DFT results

a shorted capacitor of polar (Pca21) ZrO2 (001) between Ti-ended TiN(111) electrodes, 8 cation planes thick, rock-salt TiN strained to fit the film, abrupt single-domain model, polarization counted from cubic fluorite, with 1/2 O removed for each outermost cation at its top interface, polarized away from the top interface, at the interface that the polarization points toward / r2SCAN+rVV10 (remark: not checked against measurements; the film reconstructed here) / distance from the film's outermost cations to the electrode's first plane 2.66 Å / buckling of the electrode's first plane 0.17 Å / Bader charge of the nearer half of the electrode 5.99 e/nm² / mean Bader charge of the film's outermost O -1.42 e / greatest height of the film's O beyond its outermost cations 1.51 Å